Computed values

Q: What does DFT (LDA) give for cubic calcium metasilicate perovskite [Pm-3m] (ε = +2% along [001], all other strain components zero)?
A: The lowest optical phonon at the zone centre (negative if imaginary) is 201.3 cm⁻¹, the mean electronic relative permittivity is 3.832, the long-wavelength refractive index (mean over directions) is 1.958 and the birefringence (extraordinary less ordinary index) is 0.008.
Experimentally, unstrained CaSiO3 (phase not stated) has a refractive index of 1.62. Experimentally, unstrained CaSiO3 (wollastonite, P-1) has a size of the birefringence of 0.0135 (single crystal, average value for the natural mineral).